Task: estimate the G₀W₀@r2SCAN (with r2SCAN's spin-orbit coupling added) result for O20Sn7Ti3 in Cmmm.
Answer: calculated Eg^dir (G0W0+SOC) 3.34 eV

Task: estimate the G₀W₀@r2SCAN (with r2SCAN's spin-orbit coupling added) result for Mg2N3Sb in C2/m.
Answer: calculated Eg^dir (G0W0+SOC) 3.79 eV and calculated difference between the direct and fundamental band gaps (G0W0+SOC) 0.06 eV

Q: What does G₀W₀@r2SCAN (with r2SCAN's spin-orbit coupling added) give for Se4SrY2 in Pnma?
A: The calculated Eg^dir (G0W0+SOC) is 2.78 eV and the calculated difference between the direct and fundamental band gaps (G0W0+SOC) is 0.00 eV.

Task: estimate the G₀W₀@r2SCAN (with r2SCAN's spin-orbit coupling added) result for Ag2BeS4Sn in I-42m.
Answer: calculated Eg^dir (G0W0+SOC) 1.60 eV and calculated difference between the direct and fundamental band gaps (G0W0+SOC) 0.00 eV

Q: What does G₀W₀@r2SCAN (with r2SCAN's spin-orbit coupling added) give for Ba5Sb4 in Cmce?
A: The calculated Eg^dir (G0W0+SOC) is 1.28 eV and the calculated difference between the direct and fundamental band gaps (G0W0+SOC) is 0.30 eV.

Q: What does G₀W₀@r2SCAN (with r2SCAN's spin-orbit coupling added) give for Mg2Ta2O7 in C2/m?
A: The calculated Eg^dir (G0W0+SOC) is 6.77 eV and the calculated difference between the direct and fundamental band gaps (G0W0+SOC) is 0.20 eV.

Q: What does G₀W₀@r2SCAN (with r2SCAN's spin-orbit coupling added) give for BiTa2O6F in Imma?
A: The calculated Eg^dir (G0W0+SOC) is 3.57 eV and the calculated difference between the direct and fundamental band gaps (G0W0+SOC) is 0.03 eV.

Task: estimate the G₀W₀@r2SCAN (with r2SCAN's spin-orbit coupling added) result for schafarzikite-type zinc antimonite.
Answer: calculated Eg^dir (G0W0+SOC) 4.34 eV and calculated difference between the direct and fundamental band gaps (G0W0+SOC) 0.00 eV

Q: What does G₀W₀@r2SCAN (with r2SCAN's spin-orbit coupling added) give for TlScO2 in Pmmn?
A: The calculated Eg^dir (G0W0+SOC) is 1.24 eV and the calculated difference between the direct and fundamental band gaps (G0W0+SOC) is 0.01 eV.

Q: What does G₀W₀@r2SCAN (with r2SCAN's spin-orbit coupling added) give for Bi4O7 in P-1?
A: The calculated Eg^dir (G0W0+SOC) is 2.47 eV and the calculated difference between the direct and fundamental band gaps (G0W0+SOC) is 0.12 eV.

Task: estimate the G₀W₀@r2SCAN (with r2SCAN's spin-orbit coupling added) result for Cd5TeSe4 in P3m1.
Answer: calculated Eg^dir (G0W0+SOC) 0.78 eV and calculated difference between the direct and fundamental band gaps (G0W0+SOC) 0.00 eV

Q: What does G₀W₀@r2SCAN (with r2SCAN's spin-orbit coupling added) give for Li2Se2Zn in P3m1?
A: The calculated Eg^dir (G0W0+SOC) is 3.00 eV and the calculated difference between the direct and fundamental band gaps (G0W0+SOC) is 0.00 eV.

Q: What does G₀W₀@r2SCAN (with r2SCAN's spin-orbit coupling added) give for AsTeY in Pnma?
A: The calculated Eg^dir (G0W0+SOC) is 0.56 eV and the calculated difference between the direct and fundamental band gaps (G0W0+SOC) is 0.03 eV.

Task: estimate the G₀W₀@r2SCAN (with r2SCAN's spin-orbit coupling added) result for Mg2Te3Zn in Imm2.
Answer: calculated Eg^dir (G0W0+SOC) 3.22 eV and calculated difference between the direct and fundamental band gaps (G0W0+SOC) 0.00 eV

Task: estimate the G₀W₀@r2SCAN result for sinhalite (AlBMgO4).
Answer: calculated Eg^dir (G0W0+SOC) 8.05 eV and calculated difference between the direct and fundamental band gaps (G0W0+SOC) 0.00 eV

Task: estimate the G₀W₀@r2SCAN (with r2SCAN's spin-orbit coupling added) result for Ga7Li2 in R3m.
Answer: calculated Eg^dir (G0W0+SOC) 0.81 eV and calculated difference between the direct and fundamental band gaps (G0W0+SOC) 0.61 eV

Q: What does G₀W₀@r2SCAN (with r2SCAN's spin-orbit coupling added) give for LiSr2ReO6 in I4/m?
A: The calculated Eg^dir (G0W0+SOC) is 3.79 eV and the calculated difference between the direct and fundamental band gaps (G0W0+SOC) is 0.02 eV.

Q: What does G₀W₀@r2SCAN (with r2SCAN's spin-orbit coupling added) give for gamma-indium(III) selenide in P6_1?
A: The calculated Eg^dir (G0W0+SOC) is 2.17 eV and the calculated difference between the direct and fundamental band gaps (G0W0+SOC) is 0.00 eV.

Q: What does G₀W₀@r2SCAN (with r2SCAN's spin-orbit coupling added) give for baddeleyite-type tantalum oxynitride?
A: The calculated Eg^dir (G0W0+SOC) is 3.21 eV and the calculated difference between the direct and fundamental band gaps (G0W0+SOC) is 0.17 eV.

Task: estimate the G₀W₀@r2SCAN result for lithium cyanamide (Li2CN2) in I4/mmm.
Answer: calculated Eg^dir (G0W0+SOC) 6.38 eV and calculated difference between the direct and fundamental band gaps (G0W0+SOC) 0.00 eV

Task: estimate the G₀W₀@r2SCAN (with r2SCAN's spin-orbit coupling added) result for Ca4GeO6 in R-3c.
Answer: calculated Eg^dir (G0W0+SOC) 6.24 eV and calculated difference between the direct and fundamental band gaps (G0W0+SOC) 0.19 eV

Task: estimate the G₀W₀@r2SCAN (with r2SCAN's spin-orbit coupling added) result for half-Heusler IrSbZr.
Answer: calculated Eg^dir (G0W0+SOC) 2.05 eV and calculated difference between the direct and fundamental band gaps (G0W0+SOC) 0.30 eV

Task: estimate the G₀W₀@r2SCAN (with r2SCAN's spin-orbit coupling added) result for Lu2ZrO5 in C2/c.
Answer: calculated Eg^dir (G0W0+SOC) 6.53 eV and calculated difference between the direct and fundamental band gaps (G0W0+SOC) 0.09 eV

Q: What does G₀W₀@r2SCAN (with r2SCAN's spin-orbit coupling added) give for titanite-type AlCaO5Ta?
A: The calculated Eg^dir (G0W0+SOC) is 6.47 eV and the calculated difference between the direct and fundamental band gaps (G0W0+SOC) is 0.11 eV.

Task: estimate the G₀W₀@r2SCAN (with r2SCAN's spin-orbit coupling added) result for Cd4ZnS5 in R3m.
Answer: calculated Eg^dir (G0W0+SOC) 2.45 eV and calculated difference between the direct and fundamental band gaps (G0W0+SOC) 0.00 eV

Q: What does G₀W₀@r2SCAN (with r2SCAN's spin-orbit coupling added) give for chalcopyrite lithium aluminum telluride?
A: The calculated Eg^dir (G0W0+SOC) is 3.53 eV and the calculated difference between the direct and fundamental band gaps (G0W0+SOC) is 0.00 eV.

Task: estimate the G₀W₀@r2SCAN (with r2SCAN's spin-orbit coupling added) result for Cs2HfO3 in Cmcm.
Answer: calculated Eg^dir (G0W0+SOC) 6.22 eV and calculated difference between the direct and fundamental band gaps (G0W0+SOC) 0.04 eV

Q: What does G₀W₀@r2SCAN (with r2SCAN's spin-orbit coupling added) give for TlScSe2 in R-3m?
A: The calculated Eg^dir (G0W0+SOC) is 2.32 eV and the calculated difference between the direct and fundamental band gaps (G0W0+SOC) is 1.04 eV.

Task: estimate the G₀W₀@r2SCAN (with r2SCAN's spin-orbit coupling added) result for CdSSeZn in R3m.
Answer: calculated Eg^dir (G0W0+SOC) 1.86 eV and calculated difference between the direct and fundamental band gaps (G0W0+SOC) 0.00 eV

Q: What does G₀W₀@r2SCAN (with r2SCAN's spin-orbit coupling added) give for InSbTe3 in R3m?
A: The calculated Eg^dir (G0W0+SOC) is 1.02 eV and the calculated difference between the direct and fundamental band gaps (G0W0+SOC) is 0.42 eV.

Task: estimate the G₀W₀@r2SCAN (with r2SCAN's spin-orbit coupling added) result for La6O12W in R-3.
Answer: calculated Eg^dir (G0W0+SOC) 4.94 eV and calculated difference between the direct and fundamental band gaps (G0W0+SOC) 0.02 eV

Q: What does G₀W₀@r2SCAN (with r2SCAN's spin-orbit coupling added) give for BiLiSr in Pnma?
A: The calculated Eg^dir (G0W0+SOC) is 0.97 eV and the calculated difference between the direct and fundamental band gaps (G0W0+SOC) is 0.00 eV.